compound & symmetry & case & theory & remark & result \\
\hline
monoclinic (P21/c) ZrO2 with La on 12.5% of the cation sites and compensating vacancies on 3.12% of the O sites, with the dopants filling adjacent cation planes in turn, normal to the polar phase's b axis & - & stress-free, Zr28La4O62 cell & GGA-PBEsol & not checked against measurements & pseudocubic lattice parameter, shortest axis 5.204 Å; intermediate pseudocubic lattice constant 5.236 Å; longest pseudocubic lattice parameter 5.330 Å \\
amorphous InGaZnO4 of low density (4.75 g/cm³) & - & In atom (bonded to 5 O at 2.08 to 2.18 Å), defect-free, quenched sample 8 & r²SCAN with semicore states & such values missed their lab check, which had only other elements; a learned potential made the glass & ¹¹⁵In quadrupolar coupling constant C_Q -163 MHz \\
a-WO$_3$ with 4.1 OH/nm² (W native oxide model) & - & reaction OH* + H2 → H* + H2O, 1.46 nm² cell, gas at 10 Pa & transition-state theory on ωB97M-V//r²SCAN+rVV10 & r2SCAN+rVV10 missed its lab check on barriers; an upper limit; from a constrained structure, not a true saddle; one patch of a glass that a learned potential made; with estimated vibrations & Arrhenius activation energy for reaction from the adsorbed state (250 °C) 1.81 eV; log10 of the rate constant from the adsorbed state in s⁻¹ at 250 °C -5.2; base-10 logarithm of the reactive sticking coefficient, 250 °C -18.4 \\
H–Si(110) (every top-layer Si singly H-terminated) & - & reaction Si-H* + Si2H6 → Si-SiH3* + SiH4, 1.25 nm² cell, gas at 10 Pa & transition-state theory on HSE06-D3(BJ)//r²SCAN+rVV10 & not checked against measurements & Arrhenius-form activation energy for release of the gaseous product from the surface at 250 °C 0.12 eV; common logarithm of k$_{des}$ in s⁻¹ for the volatile product at 250 °C 12.1 \\
neutral loss of PH$_3$ on electron ionization of gaseous Ni(CO)(PH$_3$) (products: Ni(CO)⁺ + PH$_3$ + 2 e⁻) & - & - & PBE0-D3(BJ)//ωB97X-D3(BJ) & not checked against measurements; the double hybrid and the other functionals disagree & 0 K thermochemical limit for the reaction 8.88 eV \\
antipolar orthorhombic (Pbca) ZrO2 with Ca on 3.12% of the cation sites, compensating vacancies on 1.56% of the O sites and uncompensated vacancies on 1.56% of the O sites & - & stress-free, one quasi-random Zr31CaO62 cell & r²SCAN+rVV10 & not checked against measurements & calculated E$_{gap}$ (counting any defect levels) 1.7 eV \\
fcc Rh Σ9 (552)/(-1-12) [1-10] asymmetric tilt GB & - & - & RPBE & the same calculation in r2SCAN missed its lab check & GB energy 1.184 J m-2 \\
the gas-phase oxidative addition Ru(PhEt) + CH3OH → RuH(CH3O)(PhEt) & - & PhEt: ethylbenzene & r²SCAN-D4//ωB97X-D3(BJ) (ωB97X-V for some structures) & the same calculation in ωB97M-V missed its lab check on transition metals' reaction enthalpies & reaction enthalpy ΔH$_r$ (298 K) -194.3 kJ/mol \\
CH$_2$CO* on W(110) & - & - & RPBE//rev-vdW-DF2 & the same calculation in rev-vdW-DF2 missed its lab check & energy of adsorption (negative = exothermic) -2.02 eV; formation energy referenced to gas-phase CH$_4$, H$_2$O and H$_2$ 1.93 eV \\
hexagonal Ru (ruthenium) & #194 & substitutional-interstitial Ti-C pair (Ti on the Ru site), 96-site supercell, 2.07 Å apart, sharing 4 host neighbours, C beside 5 Ru & RPBE on rescaled r²SCAN geometries & not checked against measurements & pair binding energy (positive when binding is favorable) 0.437 eV \\
slab of AlN(0001) passivated with NH$_2$ on ¾ of its uppermost Al atoms and NH$_3$ on the remaining ¼, after one-for-one replacement of NH$_2$ by F to a coverage of 9.0 F/nm² & - & reaction NH2(surface) + HF(g) → F(surface) + NH3(g), 1.00 nm² cell & r²SCAN+rVV10 & not checked against measurements; the polar slab has an unscreened field & mean reaction energy between zero coverage and this coverage -1.39 eV; ΔE$_r$ averaged over the coverage interval starting at 6.0 nm⁻² and ending at this coverage -1.08 eV \\
gas-phase dissociative ionization e⁻ + AlMePh → AlPh⁺ + CH3 + 2 e⁻ & - & - & CCSD(T)//ωB97X-D3(BJ) & not checked against measurements & 0 K thermochemical limit for the reaction 9.53 eV \\
V_O in amorphous Ga-Zn-O (Ga:Zn = 1:1 at. ratio) & - & 162-atom sample no. 8 & HISS + transition-state theory with r²SCAN prefactors & a learned potential made the glass; not checked against measurements & base-10 logarithm of the defect diffusivity in cm²/s at 100 °C in the +2 charge state -33.8; base-10 logarithm of the defect diffusivity in cm²/s at 200 °C in the +2 charge state -26.5; base-10 logarithm of the defect diffusivity in cm²/s at 300 °C in the +2 charge state -21.9; base-10 logarithm of the defect diffusivity in cm²/s at 400 °C in the +2 charge state -18.6 \\
SiCl2OH adsorbed on Ru/Si-terminated CsCl-type RuSi(110) & - & - & rev-vdW-DF2 & this method missed its lab check & formation energy ΔE$_f$ with respect to gaseous H$_2$O, SiH$_4$, HCl and H$_2$ -3.92 eV \\
the gas-phase dissociation HfCl2(NEtMe) → HfCl2 + NEtMe & - & - & B2GP-PLYP-D3(BJ)//ωB97X-D3(BJ) & not checked against measurements; spin-contaminated & bond dissociation energy at 0 K 4.19 eV \\
gas-phase reaction Zr(SiH3)(NMe2)3 → Zr(NMe2)3 + SiH3 & - & - & CCSD(T)//PBE0-D3(BJ) & not checked against measurements & enthalpy of bond dissociation at 298 K 281.7 kJ/mol \\
β-silicon nitride & #176 & Ga substitutional on Si (GaSi) & r²SCAN & - & unpaired electron count at charge 0 1; unpaired electron count at charge -1 0.0; Ga local moment for q = 0 (PAW sphere) -0.01 μB \\
2H-MoSe$_2$ (P63/mmc) with 6.25% of the Se atoms replaced by N (2.0×10²¹ cm⁻³) & - & bulk layered crystal, periodic array of neutral dopants, at the undoped r2SCAN+rVV10 lattice, no spin-orbit coupling & r²SCAN on r²SCAN+rVV10 geometries & not checked against measurements; its carriers are neither clearly free nor bound & ΔE of the lowest split CBM level (doped minus undoped) 0.086 eV; spectral weight of the lowest level of the split conduction band edge 45 %; doping-induced shift of the second-lowest level of the split conduction band edge 0.221 eV; spectral weight of the first excited sublevel of the split conduction band minimum (CBM) 17 %; ΔE on doping (3rd-lowest sublevel of the split CB edge) 0.355 eV; spectral weight of the third-lowest level into which the conduction band edge splits 15 % \\
TiCl(OH)$_3$ → Ti(OH)$_3$ + Cl (gas phase) & - & - & PBE0-D3(BJ)//ωB97X-D3(BJ) & not checked against measurements & bond dissociation energy at 0 K 4.19 eV \\
gaseous GeCl3(NH2) & - & name: aminotrichlorogermane & ωB97M-V without VV10//ωB97X-D3(BJ) & - & permanent electric dipole moment 2.26 D \\
zinc-blende indium arsenide & - & Sc substitutional on In (ScIn), neutral, 1e20 defects/cm³ & HSE06 (partly with r²SCAN force constants) + T-matrix and Boltzmann transport & the same calculation in r2SCAN missed its lab check & average rate of phonon scattering by defects at 0.5 THz from bond-stiffness changes alone 0.11 ns⁻¹; average rate of phonon scattering by defects at 1 THz from bond-stiffness changes alone 3.2 ns⁻¹; average rate of phonon scattering by defects at 1.5 THz from bond-stiffness changes alone 29 ns⁻¹; average rate of phonon scattering by defects at 2 THz from bond-stiffness changes alone 20 ns⁻¹ \\
a free-standing (101) film of 3 cation layers cut from tetragonal (P42/nmc) HfO2 & - & indexed on a 3.6 × 3.6 × 5.2 Å cell, with 4 × (O replaced by 2 F) on each face per 45 Å² cell & one-shot HSE06 on r²SCAN+rVV10 orbitals and geometries & this method missed its lab check; it may have no barrier to the lower form; only metastable; the k-mesh can miss a band edge & IE from the bulk valence band edge (two-face mean) 11.27 eV \\
tetragonal Re$_2$Al intermetallic & #139 & interstitial Al (Al$_\text{i}$) & r²SCAN + transition-state theory with r²SCAN vibrations & this method missed its lab check on diffusion in compounds; a lower path may exist & log10 D$_{defect}$ (cm²/s) at 300 °C, in-plane (⊥ c) -4.7 \\
aqueous conversion of [TiO(H3SiO4)(OH)2]⁻ (tetrahedral, singlet, ligand bound by 1 O, protonated at O ×3) to [Ti(H3SiO4)(OH)4(H2O)]⁻ (octahedral, singlet, ligand bound by 1 O, protonated at O ×3) & - & balanced by liquid water; ligand, in any protonation state: silicate & PBE0-D3(BJ)/SMD//B3LYP-D4 with no outer waters & not checked against measurements & standard Gibbs energy change (ΔG°, 25 °C) 34.0 kJ/mol \\
alpha-quartz GeO2 & P3121 & interstitial Zn & DD-RSH-CAM & a lower state may be missing; the host's gap may be too wide; this method missed its lab check & transition level ε(2+/0) measured from the VBM 6.04 eV; transition level ε(2+/0) measured down from the CBM 2.63 eV \\
rutile titanium dioxide & #136 & Ti monovacancy (VTi), charge -4, atom: O with 2 Ti at 1.82 Å, 2.1 Å from the defect & r²SCAN & - & QTAIM atomic charge of O in the ground state -1.00 e; change in O Bader charge relative to the perfect crystal 0.17 e \\
Ce-doped monoclinic Hf$_{0.5}$Zr$_{0.5}$O$_2$ (P21/c) with 6.25% of cation sites substituted & - & clamped to the polar phase's (001) plane at -2% biaxial strain, in its own lowest orientation, one quasi-random Hf15Zr15Ce2O64 cell & r²SCAN+rVV10 & - & effective coordination number of oxygen 3.4; average bond length of O 2.123 Å \\
elementary step CH$_3$N(C)CH$_2$CH$_2$N(CH$_2$)CH$_3$* → CH$_3$N(C)CH$_2$CH$_2$N(CH)CH$_3$* + H* at the Al/Ni-terminated (110) surface of NiAl & - & - & rev-vdW-DF2 & this method missed its lab check & reaction barrier measured from the adsorbed reactant 0.75 eV \\
gas-phase dissociation GeMeI⁻ → GeI + CH3⁻ & - & - & ωB97M-V//ωB97X-D3(BJ) & not checked against measurements & energy change on dissociation at 0 K 3.84 eV \\
amorphous In-Ga oxide (In:Ga = 1:1) & - & O atom (bonded to 1 In and 2 Ga; 2.92 Å from the defect) at interstitial H (charge -1; as a hydroxyl; nearest metals Ga at 2.4 Å, In at 2.6 Å, Ga at 2.9 Å, Ga at 3.0 Å and Ga at 3.1 Å) & r²SCAN & such values missed their lab check; a learned potential made the glass; metals trap two of the electrons, and in HSE06 such forms are almost never as stable as charge +1; includes a lasting rearrangement of the glass & ¹⁷O quadrupole coupling constant (C_Q) 5.74 MHz; electric field gradient asymmetry parameter 0.46 \\
bond scission of adsorbed Ir(CH$_2$CHCH$_2$)$_3$ that gives Ir(CH$_2$CHCH$_2$)$_2$(CH$_2$CHCH)* and H* on iridium (211) & - & - & harmonic transition-state theory on r²SCAN+rVV10//rev-vdW-DF2 & the same calculation in rev-vdW-DF2 missed its lab check on barriers & log10 of the rate constant of the forward reaction in s⁻¹ at 200 °C 12.3; log10 of the rate constant of the forward reaction in s⁻¹ at 300 °C 12.5; log10 of the rate constant of the forward reaction in s⁻¹ at 400 °C 12.6; log10 of the site-normalized backward rate constant in s⁻¹ at unit coverages, 300 °C 4.2; log10 of the reactive sticking probability at 300 °C 0.0 \\
Σ31 (7-32)[11-2] symmetric tilt grain boundary in bcc Ta & - & - & r²SCAN & this method missed its lab check & GB energy 1.284 J m-2; V$_{exc}$ per unit area 0.21 Å \\